HSE predicts that Ba2Cu2MgS4 (Fddd) has a calculated minimum direct energy gap of 0.34 eV.
HSE gives Tl4WO5 (Pc) a calculated minimum direct energy gap of 2.78 eV.